Computed values

Within HSE06, AlYCO(11-20) surface (P63mc) (thickness t = 8.6 Å) is found to have an ionization energy of 3.77 eV.
Within HSE12, the (001) surface of SrPS4 (P-1) (14.9 Å film) is found to have an ionization energy of 7.03 eV.